DFT results

Compound & Space group & Case & Method & Remark & Isotropic ¹⁴N hyperfine coupling a [MHz] & Axial ¹⁴N hyperfine coupling b (A∥ = a + 2b) [MHz] \\
\hline
wurtzite aluminum nitride & P63mc & Ge–vacancy defect pair (Ge_{Al}–V_{N}), charge +1, spin 1/2, about Cs symmetry, nucleus: N with 3 Al at 1.90 to 1.92 Å and 1 Ge at 1.93 Å, 1.93 Å from the atom with the most spin, mean of 2 alike & r2SCAN on HSE06 geometries & in a test radical the isotropic part was over 25% off the all-electron value & 16.1 & 2.62 \\
wurtzite gallium(III) nitride & P63mc & Pt at the Ga position, charge +1, spin 1, about Cs symmetry, nucleus: N with 3 Ga at 1.95 to 1.96 Å and 1 Pt at 2.11 Å, 2.11 Å from the atom with the most spin & r2SCAN on HSE06 geometries & the ground state is unsure; in a test radical the isotropic part was over 25% off the all-electron value & 23.0 & 6.50 \\